DFT results

compound  case  method  remark  C_Q (e²qQ/h) of ¹⁷O [MHz]
a-InGaZnO₄ (cooling rate 3 K/ps)  O atom (bonded to 1 In and 2 Ga; 3.27 Å from the defect) at an O vacancy (charge 0; the missing O was bonded to 1 In, 1 Ga and 2 Zn; nearest metals Zn at 1.7 Å, Ga at 1.8 Å, Zn at 2.3 Å, In at 2.4 Å and Zn at 2.9 Å)  LAK on r2SCAN geometries  such values missed their lab check; a learned potential made the glass  3.82